Simulation summary

Compound  System  Theory  Remark  Result
(0001) face of ruthenium with 25% of its hcp hollows filled by oxygen in a 2×2 superstructure  Cl atom (bonded to Mo, and to 2 Ru of the surface) of intact adsorbed MoOCl4, coverage 0.99 per nm²  PBEsol ΔSCF on r2SCAN+rVV10 geometries  not checked against measurements; at best metastable, as a reacted form is lower  Cl 2p3/2 binding energy shift relative to Cl bonded to Mo in gas-phase MoOCl$_4$ (work function of the adsorbate-free surface added) -1.59 eV
a-SiO$_2$ (4.1 OH/nm²)  Cl atom (in Cl2HSi; bonded to Si; one of 2 alike) of the adsorbed product of the step O-H* + SiHCl3 → O-SiHCl2* + HCl, coverage 0.69 per nm²  r2SCAN ΔSCF on r2SCAN+rVV10 geometries  not checked against measurements; one small patch, and a learned potential made the glass; the surface is metastable, as it has a lower form; the product may have lower forms  Cl 2p3/2 binding energy minus that of Cl bonded to Si in gaseous SiHCl$_3$ -0.45 eV; initial-state part of BE(Cl 2p3/2) − BE(2p3/2 of Si-bonded Cl in SiHCl$_3$ gas) 0.17 eV; final-state contribution to the Cl 2p3/2 core-level shift relative to Cl bonded to Si in gas-phase SiHCl$_3$ -0.62 eV
hydroxylated m-HfO$_2$($\bar{1}$11) slab with 2.3 singly coordinated and 2.3 bridge-bonded OH groups per nm² of surface  Cl atom (in Cl3Hf; bonded to Hf) of reacted HfCl4 (split into Cl3Hf (on Hf and O) and Cl (on Hf)), coverage 0.76 per nm²  HSE06 ΔSCF on r2SCAN+rVV10 geometries  not checked against measurements; other products may be lower  Cl 2p3/2 binding energy minus that of Cl bonded to Hf in gaseous HfCl$_4$ -2.77 eV